AlGaTeO6 (P4_2nm)
functional: r2SCAN
mass per unit volume: 5.92 g/cm^3
energy above the convex hull of competing phases: 3 meV per atom
crystal binding energy relative to isolated atoms: 4.88 eV per atom

Ta4CuNa3O12 (Pm)
functional: r2SCAN
mass per unit volume: 7.56 g/cm^3
energy above the convex hull of competing phases: 36 meV per atom
crystal binding energy relative to isolated atoms: 6.38 eV per atom

HfBe2F8 (P4/nnc)
functional: r2SCAN
mass per unit volume: 4.42 g/cm^3
energy above the convex hull of competing phases: 26 meV per atom
crystal binding energy relative to isolated atoms: 5.65 eV per atom

pyrochlore Tl2Ge2O7
functional: r2SCAN
mass per unit volume: 9.07 g/cm^3
energy above the convex hull of competing phases: -5 meV per atom
crystal binding energy relative to isolated atoms: 4.24 eV per atom

YBiHf2O8 (P2)
functional: PBEsol
mass per unit volume: 8.47 g/cm^3
energy above the convex hull of competing phases: 52 meV per atom

TaIrCa2O6 (P2_1/c)
functional: PBEsol
mass per unit volume: 7.83 g/cm^3
energy above the convex hull of competing phases: 60 meV per atom

Pb3PtCa4 (P4/mmm)
functional: r2SCAN
mass per unit volume: 7.46 g/cm^3
energy above the convex hull of competing phases: 19 meV per atom
crystal binding energy relative to isolated atoms: 3.53 eV per atom
total DOS at the Fermi energy: 0.33 per eV per atom

V2Ta5Ti2Ge3C6 (P6_3/mmc)
functional: r2SCAN
mass per unit volume: 10.31 g/cm^3
energy above the convex hull of competing phases: 22 meV per atom
crystal binding energy relative to isolated atoms: 7.10 eV per atom
total DOS at the Fermi energy: 0.41 per eV per atom

TiNi9Ge2 (P-3m1)
functional: r2SCAN
mass per unit volume: 8.96 g/cm^3
crystal binding energy relative to isolated atoms: 4.82 eV per atom
total DOS at the Fermi energy: 0.415 per eV per atom

LuTc2SiC (Cmcm)
functional: r2SCAN
mass per unit volume: 9.89 g/cm^3
energy above the convex hull of competing phases: 293 meV per atom
crystal binding energy relative to isolated atoms: 6.10 eV per atom
total DOS at the Fermi energy: 0.45 per eV per atom

LiHf3Re2 (P4/nmm)
functional: r2SCAN
mass per unit volume: 14.49 g/cm^3
energy above the convex hull of competing phases: 15 meV per atom
crystal binding energy relative to isolated atoms: 6.19 eV per atom
total DOS at the Fermi energy: 0.66 per eV per atom

Y6CN2 (C2/m)
functional: r²SCAN+rVV10
mass per unit volume: 4.89 g/cm^3
energy above the convex hull of competing phases: 40 meV per atom
crystal binding energy relative to isolated atoms: 5.83 eV per atom
total DOS at the Fermi energy: 0.47 per eV per atom

Nb2CoB2 (P4/mbm)
functional: r2SCAN
mass per unit volume: 7.81 g/cm^3
energy above the convex hull of competing phases: 18 meV per atom
crystal binding energy relative to isolated atoms: 6.66 eV per atom
total DOS at the Fermi energy: 0.31 per eV per atom

Hf10NiSnSb4 (I422)
functional: r2SCAN
mass per unit volume: 12.23 g/cm^3
energy above the convex hull of competing phases: 24 meV per atom
crystal binding energy relative to isolated atoms: 5.63 eV per atom
total DOS at the Fermi energy: 0.61 per eV per atom

tungsten monocarbide (R3m)
functional: r2SCAN
mass per unit volume: 15.62 g/cm^3
energy above the convex hull of competing phases: 103 meV per atom
crystal binding energy relative to isolated atoms: 7.87 eV per atom
total DOS at the Fermi energy: 0.22 per eV per atom
observed: WC (P-6m2): density 15630 kg/m³, or 15.63 g/cm³ (298 K); WC (hexagonal, P-6m2): cohesive energy 8.31 eV per atom (atomization energy from thermochemical data at 298 K)

Be2Ni2CoHf (Cmmm)
functional: r2SCAN
mass per unit volume: 9.25 g/cm^3
crystal binding energy relative to isolated atoms: 5.06 eV per atom
total DOS at the Fermi energy: 0.333 per eV per atom

α-PbO2-type stannic oxide (Pbcn)
functional: r2SCAN
mass per unit volume: 7.03 g/cm^3
energy above the convex hull of competing phases: 17 meV per atom
crystal binding energy relative to isolated atoms: 4.83 eV per atom
observed: SnO2 (P42/mnm): cohesive energy 330 kcal/mol (atomization energy per formula unit); SnO2 (tetragonal, P42/mnm): density 7 g/cm³

Ni3CoFe2Mn3 (P4mm)
functional: r2SCAN
mass per unit volume: 7.80 g/cm^3
energy above the convex hull of competing phases: 22 meV per atom
crystal binding energy relative to isolated atoms: 4.42 eV per atom
total DOS at the Fermi energy: 0.53 per eV per atom

AlCo5Mn4 (P4/mmm)
functional: r2SCAN
mass per unit volume: 7.80 g/cm^3
energy above the convex hull of competing phases: 64 meV per atom
crystal binding energy relative to isolated atoms: 4.21 eV per atom
total DOS at the Fermi energy: 0.67 per eV per atom

Cd2CaSr2Sb2F4 (I4/mmm)
functional: r²SCAN+rVV10
mass per unit volume: 5.57 g/cm^3
energy above the convex hull of competing phases: 76 meV per atom
crystal binding energy relative to isolated atoms: 4.18 eV per atom

LiGa2VN4 (Pmn21)
functional: PBEsol
mass per unit volume: 4.71 g/cm^3
energy above the convex hull of competing phases: 88 meV per atom

FeMn (Pmma)
functional: r2SCAN
mass per unit volume: 6.88 g/cm^3
energy above the convex hull of competing phases: 138 meV per atom
crystal binding energy relative to isolated atoms: 3.81 eV per atom
total DOS at the Fermi energy: 0.57 per eV per atom

Sn2Ti14O3 (C2/m)
functional: r2SCAN
mass per unit volume: 5.50 g/cm^3
energy above the convex hull of competing phases: 17 meV per atom
crystal binding energy relative to isolated atoms: 5.33 eV per atom
total DOS at the Fermi energy: 0.57 per eV per atom

FeMnV2 (Fm-3m)
functional: r2SCAN
mass per unit volume: 6.67 g/cm^3
energy above the convex hull of competing phases: 15 meV per atom
crystal binding energy relative to isolated atoms: 4.46 eV per atom
total DOS at the Fermi energy: 0.40 per eV per atom

Fe2ScSiC (Cmcm)
functional: r2SCAN
mass per unit volume: 5.27 g/cm^3
crystal binding energy relative to isolated atoms: 5.55 eV per atom
total DOS at the Fermi energy: 0.356 per eV per atom

Ta6C2N (P-31m)
functional: r2SCAN
mass per unit volume: 15.26 g/cm^3
energy above the convex hull of competing phases: 12 meV per atom
crystal binding energy relative to isolated atoms: 8.33 eV per atom
total DOS at the Fermi energy: 0.28 per eV per atom

Ta3C2 (P-3m1)
functional: r2SCAN
mass per unit volume: 14.78 g/cm^3
energy above the convex hull of competing phases: 16 meV per atom
crystal binding energy relative to isolated atoms: 8.51 eV per atom
total DOS at the Fermi energy: 0.38 per eV per atom